{"compound": "near-interface C_O plus H in an a-HfO₂/a-InGaZn₄O₇ stack", "system": "6.2 Å deep in a-InGaZn₄O₇, measured from interface 1", "method": "r2SCAN", "remark": "one site in one model; one charge is only metastable; includes a wider rearrangement of the stack; an unsure charge correction; the same calculation in HSE06 missed its lab check", "(+5/+4) charge transition level above the a-InGaZn₄O₇ VBM [eV]": 2.89}